Simulation summary

Q: What does PBEsol give for CaFeBi2O6 (R3, rhombohedral)?
A: The net moment is 0.20 μB/atom.

Q: What does PBEsol give for HoKSe2 (R-3m, rhombohedral)?
A: The net moment is 1.00 μB/atom.

Q: What does HSE12s give for KMn2F7 (Cmmm, orthorhombic)?
A: The net moment is 0.80 μB/atom.

Q: What does PBEsol give for Mn3Sn (Fm-3m) (-4.5% uniaxial strain along [001], other dimensions held) (remark: not the ground state; doubtful)?
A: The net moment is 0.25 μB/atom.

Task: estimate the PBEsol result for PtCoAl (P-62m, hexagonal).
Answer: net moment 0.38 μB/atom

Task: estimate the PBEsol result for Pt7Ni4 (P-1, triclinic).
Answer: net moment 0.42 μB/atom

Q: What does WC give for Ni2PdAl (P4/mmm, tetragonal) (on the lattice of PdPt2Al)?
A: The net moment is 0.17 μB/atom.

Task: estimate the HSE06 result for CoIn4 (Im-3m).
Answer: net moment 0.28 μB/atom

Q: What does rSCAN give for L12 FePd3 (Pm-3m) (spins ferromagnetic)?
A: The net moment is 1.10 μB/atom.
Experiment gives FePd3 (Cu3Au type, Pm-3m) a saturation moment per atom of 1.1 μB (polycrystal, atomically ordered, extrapolated to 0 K, magnetisation).

Task: estimate the mBJ result for Mg7MnO8 (P4/mmm, tetragonal).
Answer: net moment 0.31 μB/atom

Q: What does WC give for AgCo5Al6 (Cmmm, orthorhombic)?
A: The net moment is 0.17 μB/atom.

Task: estimate the PBEsol+SOC result for Li2RuO3 (Immm).
Answer: net moment 0.19 μB/atom

Q: What does PBEsol give for Nb2Co8NiTi (P3m1, trigonal)?
A: The net moment is 0.12 μB/atom.

Q: What does PBEsol give for U2Pt2In (P4/mbm, tetragonal) (remark: not the ground state)?
A: The net moment is 0.68 μB/atom.

Q: What does HSE06+D3(BJ) give for VPtSe3Te (Pm)?
A: The net moment is 0.17 μB/atom.

Task: estimate the PBEsol result for NdIrInGa4 (P4/mmm, tetragonal).
Answer: net moment 0.47 μB/atom